{"compound": "Rb2Sb4S7", "space_group": "P21/c", "method": "r²SCAN+rVV10", "number of 4p electrons per rubidium atom in filled states": 6.0, "rubidium 4p band centre (filled states only, valence band top at zero) [eV]": -10.31, "number of 5s electrons per antimony atom in filled states": 1.8, "antimony 5s band centre (filled states only, valence band top at zero) [eV]": -8.29, "number of 5p electrons per antimony atom in filled states": 2.5, "number of 3p electrons per sulfur atom in filled states": 4.7}
{"compound": "FeHfP", "space_group": "Pnma, no. 62", "method": "r²SCAN", "number of 5d electrons per hafnium atom in filled states": 3.4, "EF-referenced center of mass of the occupied Hf 5d partial DOS [eV]": -3.36, "number of 3d electrons per iron atom in filled states": 6.8, "EF-referenced center of mass of the occupied Fe 3d partial DOS [eV]": -2.72, "number of 3p electrons per phosphorus atom in filled states": 3.8, "EF-referenced center of mass of the occupied P 3p partial DOS [eV]": -5.33}